DFT results

Compound  Method  Result
P-4m2 AlGaAs2(100) [zincblende (110)] on Fm-3m CeO2(110)  r²SCAN+rVV10 with HSE06 band edges  valence band offset (AlGaAs<sub>2</sub> relative to CeO<sub>2</sub>) 2.56 eV; conduction band offset (AlGaAs<sub>2</sub> relative to CeO<sub>2</sub>) 0.831 eV
hexagonal WSe<sub>2</sub>(0001)/cubic GaN(111)A heterojunction  r²SCAN+rVV10 with HSE06 band edges  valence band offset (WSe<sub>2</sub> relative to GaN) 0.634 eV; conduction band offset (WSe<sub>2</sub> relative to GaN) -0.955 eV